First-principles data

Compound  Symmetry  Functional  Refractive index at 589 nm (across c)  Refractive index at 589 nm (along c)
F1 Na5 Nd4 O16 Si4  I4̄, tetragonal  r²SCAN shifted to the HSE06 gap  1.73  1.72
Bi2 Cd1 O6 Zr1  R3, rhombohedral  r²SCAN shifted to the HSE06 gap  2.38  2.30